beta-Si3N4, pair made of a C dopant on a N site and an O dopant on a N site, net charge 0, two N sites with N–Si bond lengths of 1.73–1.74 Å (×3) and 1.73 Å (×3) respectively by DFT-r2SCAN (remark: such values missed their lab check) → N 1s initial-state CLS (binding-energy scale, perfect-crystal reference) of one atom at a distance of 4.1 Å from the defect centre -0.26 eV